r2SCAN predicts that NbOsAs (space group F-43m, cubic) has a net magnetic moment of 0.0 μB/atom. r2SCAN, against HSE06's band edges gives Cd on Ag's site in delafossite AgScO2 (space group R-3m) a dopant donor level below the conduction-band bottom of 0.96 eV, a defect's acceptor level, above the valence-band top of 2.69 eV and a defect's deepest level, from the nearer band edge of 0.96 eV. r2SCAN predicts that Ti<sub>5</sub>O<sub>9</sub> (space group Cm, monoclinic) has an energy above competing phases of 49 meV/atom. Experimentally, AlN (hexagonal, P63mc) has a formation enthalpy of -318.6 kJ/mol. r2SCAN predicts that aluminium nitride (AlN) (space group P4<sub>2</sub>/mnm, tetragonal) has a formation energy of -1.6 eV/atom. r2SCAN gives Sc<sub>2</sub>NiSi<sub>2</sub> (space group C2/m, monoclinic) a largest atomic moment of 0.23 μB, a magnetisation of 0.09 T, a size of the spin polarisation at Fermi level of 28 % and a lead of parallel spins over the best other order of 7 meV per magnetic atom. r2SCAN predicts that the (001) surface of Y7Co6Al5 (space group C2/m) has a surface energy of 1.3 J/m2. PBEsol gives Tl<sub>2</sub>TiF<sub>6</sub> (space group P-3m1, trigonal) a bulk modulus of 32 GPa. PBEsol+U+V predicts that Mo2O3 (space group R-3c) (element: Mo) has a mean U by linear response of 4.56 eV, a mean V to the ligands by linear response of 0.95 eV and a d share of the valence-band top by PBEsol+U+V of 63 %. r2SCAN gives Mn23B2C4 (space group Imm2) an energy of the cheapest swap of two unlike atoms of 2.63 eV. r2SCAN gives Ti<sub>3</sub>BeGe<sub>4</sub>Sb<sub>2</sub> (space group P4/nmm, tetragonal) a formation energy of -0.3 eV/atom. r2SCAN gives a (1 0 -1) slab of Fe<sub>3</sub>Al<sub>3</sub>Si<sub>2</sub> (space group P1, triclinic) (remark: on the first side of (10−1), N next to Al, H to Al and Fe) an energy of NH3's fragments side by side in r2SCAN of -1.23 eV. r2SCAN gives Ni5B3 (space group I4/mcm) a density of 8.02 g/cm³, an energy above competing phases of 38 meV/atom, a cohesive energy of 5.48 eV/atom and a states at Fermi level of 0.45 per eV per atom. LDA predicts that Zr<sub>5</sub>Sn<sub>4</sub> (space group P6<sub>3</sub>/mcm, hexagonal) has a net magnetic moment of 0.0 μB/atom. r2SCAN predicts that Co<sub>2</sub>FeSi (space group Cmcm, orthorhombic) has a density of 7.60 g/cm³, an energy above competing phases of 48 meV/atom, a cohesive energy of 5.06 eV/atom and a states at Fermi level of 0.24 per eV per atom. r2SCAN gives WPtAg (space group P4/nmm, tetragonal) a net magnetic moment of 0.0 μB/atom. r2SCAN gives BaW<sub>24</sub>Al<sub>4</sub>B<sub>24</sub>As<sub>2</sub> (space group P-42m, tetragonal) a formation energy of -0.4 eV/atom. r2SCAN+rVV10 predicts that Mg<sub>7</sub>Zn<sub>8</sub>AlOF<sub>31</sub> (space group Cm, monoclinic) has a volume of 11 Å³/atom. r2SCAN+U gives GaCrO4 (space group Cmcm) a shear modulus of 55 GPa and a Young's modulus of 142 GPa. HSE06 predicts that AlCrO<sub>3</sub> (space group R-3, rhombohedral) has a theoretical band gap of 5.4 eV. r2SCAN gives a (1 1 0) slab of ScHfCN (space group P4/nmm, tetragonal) a work function of 3.6 eV. PBEsol predicts that Ti<sub>2</sub>TcAl (space group Pmma, orthorhombic) has a volume of 15 Å³/atom. r2SCAN gives a (3 1 0) slab of Th<sub>5</sub>Pt<sub>2</sub>In<sub>4</sub> (space group Pbam, orthorhombic) a surface energy of 1.1 J/m2. r2SCAN predicts that a (0 0 1) slab of GaZr<sub>4</sub>P<sub>2</sub>Te<sub>4</sub> (space group P2/m, monoclinic) has a surface energy of 0.1 J/m2. r2SCAN gives a (1 0 0) slab of ScFePd<sub>2</sub> (space group I4/mmm, tetragonal) a surface energy of 1.4 J/m2.